At the r2SCAN level, Vac$_\text{V}^{×}$ in a sheet of CdI$_4$V (36-atom cell) shows a thickness excluding van der Waals radii of 3.516 Å, a mean radial displacement of the defect's first coordination shell (positive outward) of 0.219 Å and a maximum host-atom displacement of 0.309 Å.
According to PBEsol, Te substituting for Al in β-Al2TiO5 [Cmcm] (1 in 12) (remark: doubtful: the moment doesn't fit the electron count, so bands are partly filled on this k-mesh) has a total spin magnetic moment of the cell of 0.523 μ_B and a maximum local spin moment of 0.318 μ_B.